DFT results

formula & space group & case & method & remark & result \\
\hline
clean monoclinic HfO$_{2}$($\bar{1}$11) surface & - & band of the Mo-O stretch of O bonded to Hf and Mo (the lower in wavenumber of 2 such; one mode per cell) at the reacting site after the step MoO2Cl2 → MoO2Cl* + Cl*, 1.3 nm² surface cell & rev-vdW-DF2 & such values missed their lab check in r2SCAN+rVV10; the product may have lower forms & wave number (harmonic) 819 1/cm \\
gaseous ScBr3 & - & name: scandium tribromide & ωB97X-D3(BJ) & - & harmonic frequency ω_1 (of 6 modes, lowest first) 59 1/cm; harmonic frequency ω_2 (of 6 modes, lowest first) 60 1/cm; harmonic frequency ω_3 (of 6 modes, lowest first) 62 1/cm; harmonic frequency ω_4 (of 6 modes, lowest first) 224 1/cm; harmonic frequency ω_5 (of 6 modes, lowest first) 404 1/cm; harmonic frequency ω_6 (of 6 modes, lowest first) 404 1/cm \\
beta-Si3N4 & P63/m & C on Si's site, charge +1, Cs symmetry, local vibrational mode: the highest of 2, mainly a stretch of N-C & r²SCAN & - & wave number within the harmonic approximation 1273 1/cm; vibrational frequency in the harmonic approximation with the defect's C labelled as ¹³C rather than ¹²C 1243 1/cm; harmonic vibrational frequency with one ¹⁴N atom 1.38 Å from the defect's C replaced by ¹⁵N 1264 1/cm \\
SiO$_{2}$(101) (α-cristobalite, 4.9 single silanols/nm²) & - & band of the Si-O stretch of OH bonded to Si (mixed with the motion of the slab's own bonds; 2 modes per cell) at the reacting site after the step O-H* + HfBr4 → O-HfBr3* + HBr, 1.6 nm² surface cell & rev-vdW-DF2 & such values missed their lab check in r2SCAN+rVV10; the product may have lower forms & intensity-weighted average harmonic wavenumber 924 1/cm \\
gaseous ZnBrI⁻ & - & doublet, anion of: bromoiodozinc & ωB97X-D3(BJ) & - & harmonic frequency ω_1 (of 3 modes, lowest first) 56 1/cm; harmonic frequency ω_2 (of 3 modes, lowest first) 175 1/cm; harmonic frequency ω_3 (of 3 modes, lowest first) 227 1/cm \\
ordered Hf$_{0.5}$Zr$_{0.5}$O$_{2}$ & No. 7 & complex of an interstitial H atom and an O self-interstitial, polar orthorhombic phase, Hf and Zr in alternate (001) planes, charge -3, C1 symmetry, local vibrational mode: the highest of 4 & HSE06 at r²SCAN's lattice & - & harmonic wavenumber for a supercell of 96 lattice sites with single-k-point sampling 1663 1/cm \\
2H-AlN & - & complex of an Al vacancy and an interstitial H atom, charge 0, Cs symmetry, local vibrational mode: the 3rd highest of 3, a bend or wag of H across its bond to N & HSE06 at r²SCAN's lattice & the ground state's spin is unsure & wave number within the harmonic approximation 954 1/cm \\
Ge(100)-(2×1), with one H on each dimer atom & - & band of the antisymmetric Hf-Cl stretch of Cl bonded to Hf (2 modes per cell) at the reacting site after the step Ge-H* + HfCl4 → Ge-HfCl3* + HCl, 1.3 nm² cell & r²SCAN+rVV10 & the product may have lower forms & intensity-weighted average harmonic wavenumber 395 1/cm; ω$_{harm}$ (D in place of H) 395 1/cm \\
clean Si(001)-2×1 & - & band of the Si-Si stretch of Si bonded to two Cl and two Si (mixed with the motion of the slab's own bonds; the lower in wavenumber of 2 such; one mode per cell) at the reacting site after the step SiCl2(g) → SiCl2* (at the two atoms of one dimer (bare Si and bare Si)), 2.4 nm² cell & r²SCAN+rVV10 & the product may have lower forms; less sure, as it couples to atoms that were held & wave number (harmonic) 443 1/cm \\
hydroxylated α-Al2O3(0001), with 15.3 bridging OH per nm² & - & band of the bend of OH bonded to two Al (the 3rd highest in wavenumber of 4 such; 2 modes per cell) at the reacting site after the step O-H* + Hf(MeCp)2Me(OMe) → O-Hf(MeCp)2(OMe)* + CH4, 1.4 nm² cell & GGA-PBEsol & such values missed their lab check in r2SCAN+rVV10; the product may have lower forms; less sure, as it couples to atoms that were held & intensity-weighted average harmonic wavenumber 685 1/cm \\
gaseous BOCl2 & - & name: dichlorooxoboron & ωB97X-D3(BJ) & - & harmonic frequency ω_1 (of 6 modes, lowest first) 250 1/cm; harmonic frequency ω_2 (of 6 modes, lowest first) 251 1/cm; harmonic frequency ω_3 (of 6 modes, lowest first) 496 1/cm; harmonic frequency ω_4 (of 6 modes, lowest first) 564 1/cm; harmonic frequency ω_5 (of 6 modes, lowest first) 969 1/cm; harmonic frequency ω_6 (of 6 modes, lowest first) 1330 1/cm \\
diamond (C) & - & complex of a C self-interstitial and a C self-interstitial, charge +1, C2h symmetry, local vibrational mode: the 3rd highest of 5 found about its light atoms, shared by the defect's C and C & HSE06 at r²SCAN's lattice & the defect has a further local mode, which wasn't calculated & wave number within the harmonic approximation 1807 1/cm \\
clean GaN(0001)-2×2 with Ga adatoms & - & band of the bend of GaH bonded to three N (mixed with the wag of H bonded to two Ga; 2 modes per cell) at the reacting site after the step H2(g) → H* + H* (at an adatom and the nearest rest atom (bare Ga and bare Ga)), 1.0 nm² surface cell & rev-vdW-DF2 & the product may have lower forms; less sure, as it couples to atoms that were held & intensity-weighted average harmonic wavenumber 562 1/cm \\
pristine Ru(0001) & - & band of the Ru-Mo stretch of Mo bonded to five F and three Ru (mixed with the skeletal bend at Mo bonded to five F and three Ru; motion of the slab's own bonds; one mode per cell) at the reacting site after the step MoF6 → MoF5* + F*, 1.0 nm² surface cell & r²SCAN+rVV10 & such values missed their lab check in r2SCAN+rVV10; the product may have lower forms & wave number (harmonic) 336 1/cm \\
4H-SiC & - & complex of a P substitutional on C and an interstitial H atom, 4H polytype, charge 0, Cs symmetry, local vibrational mode: the 2nd highest of 3 & HSE06 at r²SCAN's lattice & - & wave number within the harmonic approximation 1462 1/cm \\
gaseous ClF2⁻ & - & singlet, anion of: chlorine difluoride & ωB97X-D3(BJ) & - & harmonic frequency ω_1 (of 4 modes, lowest first) 295 1/cm; harmonic frequency ω_2 (of 4 modes, lowest first) 295 1/cm; harmonic frequency ω_3 (of 4 modes, lowest first) 451 1/cm; harmonic frequency ω_4 (of 4 modes, lowest first) 466 1/cm \\
beta-Ga2O3 & C2/m & interstitial C, charge +4, Cs symmetry, local vibrational mode: the 2nd highest of 4 found about its light atoms & RPBE at r²SCAN's lattice & its lab check passed, but had no case like this; further local modes may be missing & wave number within the harmonic approximation 1270 1/cm \\
zinc-blende Si$_{0.5}$Ge$_{0.5}$ & - & complex of an interstitial H atom and an interstitial O atom, an ordered alloy, charge -1, Cs symmetry, local vibrational mode: the highest of 8, mainly a stretch of Si-H & r²SCAN & rough, as the stretch pulls hard on its neighbours & wave number within the harmonic approximation 1513 1/cm; harmonic wavenumber for a supercell of 64 lattice sites with single-k-point sampling 1507 1/cm; harmonic frequency with the defect's H replaced by D 1083 1/cm \\
gaseous TaOI2 & - & name: diiodooxotantalum & ωB97X-D3(BJ) & - & harmonic frequency ω_1 (of 6 modes, lowest first) 40 1/cm; harmonic frequency ω_2 (of 6 modes, lowest first) 52 1/cm; harmonic frequency ω_3 (of 6 modes, lowest first) 174 1/cm; harmonic frequency ω_4 (of 6 modes, lowest first) 196 1/cm; harmonic frequency ω_5 (of 6 modes, lowest first) 277 1/cm; harmonic frequency ω_6 (of 6 modes, lowest first) 1042 1/cm \\
gaseous COI2 & - & name: diiodooxocarbon & ωB97X-D3(BJ) & - & harmonic frequency ω_1 (of 6 modes, lowest first) 123 1/cm; harmonic frequency ω_2 (of 6 modes, lowest first) 316 1/cm; harmonic frequency ω_3 (of 6 modes, lowest first) 370 1/cm; harmonic frequency ω_4 (of 6 modes, lowest first) 467 1/cm; harmonic frequency ω_5 (of 6 modes, lowest first) 723 1/cm; harmonic frequency ω_6 (of 6 modes, lowest first) 1896 1/cm \\